{"formula": "Ta6AlGe", "sg": "Pm-3", "case": "Pb-for-Al substitution (PbAl), 1 in every 4 substituted", "xc": "r2SCAN+rVV10", "density of states N(E) averaged over approximately EF ± 0.4 eV [states/eV per atom]": 0.945}
{"formula": "Ta2WMoN4", "sg": "P3m1", "case": "neutral Ta vacancy (VTa) (site 2 of 2), pure-element reservoirs, 32-atom supercell", "xc": "r²SCAN", "ΔEf [eV]": 0.67}
{"formula": "Au3Ag", "sg": "Cmmm", "case": "neutral Ag vacancy, 32-atom cell", "xc": "r2SCAN+SOC", "density of states N(E) averaged over approximately EF ± 0.4 eV [states/eV per atom]": 0.277}
{"formula": "HfTi2N3", "sg": "P4/nmm", "case": "neutral Ti antisite on the Hf site (TiHf), 48-atom host supercell", "xc": "GGA-PBEsol", "density of states N(E) averaged over approximately EF ± 0.4 eV [states/eV per atom]": 0.396}